DFT results

Sr2YBiSe5 in C2/m, no spin by r²SCAN → crystal density 5.09 g/cm³, energy of cohesion 4.30 eV atom⁻¹